[r2SCAN+rVV10//rev-vdW-DF2] Al(acac)(CH3)2/Ru(10-11) adsorption complex, acac: acetylacetonate (remark: the same calculation in rev-vdW-DF2 missed its lab check on binding energies): harmonic-oscillator adsorption free energy at 10 Pa, 200 °C = -2.00 eV, harmonic-oscillator adsorption free energy at 10 Pa, 300 °C = -1.65 eV, harmonic-oscillator adsorption free energy at 10 Pa, 400 °C = -1.30 eV
[r2SCAN+rVV10//rev-vdW-DF2] HiPr-amd adsorbed on Al-terminated θ-CuAl2(001), HiPr-amd: N,N'-diisopropylacetamidine (remark: the same calculation in rev-vdW-DF2 missed its lab check on binding energies): harmonic-oscillator adsorption free energy at 10 Pa, 200 °C = -0.36 eV, harmonic-oscillator adsorption free energy at 10 Pa, 300 °C = -0.01 eV, harmonic-oscillator adsorption free energy at 10 Pa, 400 °C = 0.32 eV